Within transition-state theory on optB88-vdW//r²SCAN+rVV10, Mo(CO)6 adsorbed on a full inhibitor layer of hexanethiol (bound by HexSH → C6H13S* + ½ H2; 5.6 per nm²), less one molecule per cell, on clean (100)-oriented TiN surface (1.78 nm² cell, gas at 10 Pa) (remark: not checked against measurements; with estimated vibrations) is found to have a log₁₀ of the equilibrium fractional surface coverage of the undissociated molecule at 250 °C, reactions excluded of -6.5.
Within transition-state theory on optB88-vdW//r²SCAN+rVV10, dimethylbis(methylcyclopentadienyl)hafnium adsorbed on a full inhibitor layer of aniline (bound by aniline → C6H6N* + ½ H2; 1.9 per nm²), less one molecule per cell, on clean Ru(0001) (1.57 nm² cell, gas at 10 Pa) (remark: not checked against measurements; with estimated vibrations) is found to have a log₁₀ of the equilibrium fractional surface coverage of the undissociated molecule at 250 °C, reactions excluded of -0.2.
Methoxo(methyl)bis(methylcyclopentadienyl)hafnium adsorbed on bare a-HfO₂ (1.19 nm² cell, gas at 10 Pa) was studied in transition-state theory on r²SCAN+rVV10 (remark: crowded by its periodic images; one patch of a glass that a learned potential made; the adsorbed molecule has a nearly broken bond), where its log₁₀ of the equilibrium fractional surface coverage of the undissociated molecule at 250 °C, reactions excluded equals 0.0.
HfCl4 adsorbed on a full inhibitor layer of (dimethylamino)trimethylsilane (bound by SiMe3(NMe2) → SiMe3(NMe2)*; 0.9 per nm²) on amorphous Al₂O₃ surface with 7.2 F atoms per nm² (1.11 nm² cell, gas at 10 Pa) was studied in transition-state theory on r²SCAN+rVV10 (remark: not checked against measurements; one patch of a glass that a learned potential made; the slab has a lower form; with estimated vibrations), where its log₁₀ of the equilibrium fractional surface coverage of the undissociated molecule at 250 °C, reactions excluded equals -0.5.
WF6 adsorbed on a full inhibitor layer of aniline (bound by aniline → C6H6N* + ½ H2; 2.7 per nm²) on clean W(110) (1.48 nm² cell, gas at 10 Pa) was studied in transition-state theory on r²SCAN+rVV10 (remark: not checked against measurements; the adsorbed precursor is ionized, so this holds only at about one per cell; with estimated vibrations), where its log₁₀ of the equilibrium fractional surface coverage of the undissociated molecule at 400 °C, reactions excluded equals -3.5.
H2O adsorbed on a full inhibitor layer of (dimethylamino)dimethyl(octyl)silane (bound by SiMe2(nOct)(NMe2) + H* → SiC10H23* + C2H7N; 2.8 per nm²) on amorphous SiO₂ with 4.1×10¹⁴ OH/cm² (1.45 nm² cell, gas at 10 Pa) was studied in transition-state theory on optB88-vdW//r²SCAN+rVV10 (remark: r2SCAN+rVV10 missed its lab check on layers' densities and losses; one patch of a glass that a learned potential made; the reference surface relaxed to a lower form; the slab has a lower form), where its log₁₀ of the equilibrium fractional surface coverage of the undissociated molecule at 250 °C, reactions excluded equals -7.3.
Within transition-state theory on optB88-vdW//r²SCAN+rVV10, H2 adsorbed on amorphous MoO₃ with 4.1 OH·nm⁻² representing the native oxide on molybdenum, following the surface reaction O-H* + MoF₆ → O-MoF₅* + HF (1.46 nm² cell, gas at 10 Pa) (remark: not checked against measurements; one patch of a glass that a learned potential made; the precursor's own reaction is doubtful) is found to have a log₁₀ of the equilibrium fractional surface coverage of the undissociated molecule at 250 °C, reactions excluded of -7.1.
HfCl4 adsorbed on a full inhibitor layer of imidazole (bound by imidazole → C3H3N2* + ½ H2; 6.1 per nm²) on clean Cu(111) (1.48 nm² cell, gas at 10 Pa) was studied in transition-state theory on optB88-vdW//r²SCAN+rVV10 (remark: not checked against measurements; with estimated vibrations), where its log₁₀ of the equilibrium fractional surface coverage of the undissociated molecule at 250 °C, reactions excluded equals -8.0.
H2 adsorbed on hydroxylated monoclinic ZrO2(-111), with 4.5 bridging OH per nm², carrying the product of O-H* + RuCpEt(CO)2 → O-RuEt(CO)2* + CpH (1.33 nm² cell, gas at 10 Pa) was studied in transition-state theory on rev-vdW-DF2//r²SCAN+rVV10 (remark: not checked against measurements; the reference surface relaxed to a lower form), where its log₁₀ of the equilibrium fractional surface coverage of the undissociated molecule at 250 °C, reactions excluded equals -7.5.
(cyclopentadienyl)indium adsorbed on a full inhibitor layer of aniline (bound by aniline → C6H6N* + ½ H2; 2.6 per nm²), less one molecule per cell, on clean Mo(110) (1.54 nm² cell, gas at 10 Pa) was studied in transition-state theory on rev-vdW-DF2//r²SCAN+rVV10 (remark: not checked against measurements; with estimated vibrations), where its log₁₀ of the equilibrium fractional surface coverage of the undissociated molecule at 250 °C, reactions excluded equals 0.0.
H2 adsorbed on amorphous WO3 with 4.1 OH per nm² (a model of tungsten's native oxide), carrying the product of O-H* + Mo(NMe2)4 → O-Mo(NMe2)3* + HNMe2 (1.46 nm² cell, gas at 10 Pa) was studied in transition-state theory on HSE06-D3(BJ)//r²SCAN+rVV10 (remark: not checked against measurements; one patch of a glass that a learned potential made; the precursor's own reaction is doubtful), where its log₁₀ of the equilibrium fractional surface coverage of the undissociated molecule at 250 °C, reactions excluded equals -7.2.
(cyclopentadienyl)tris(dimethylamido)hafnium adsorbed on β-Si₃N₄(0001) covered with Cl (6.0 nm⁻²) and NH (6.0 nm⁻²) (1.50 nm² cell, gas at 10 Pa) was studied in transition-state theory on ωB97M-V//r²SCAN+rVV10 (remark: not checked against measurements), where its log₁₀ of the equilibrium fractional surface coverage of the undissociated molecule at 250 °C, reactions excluded equals -8.7.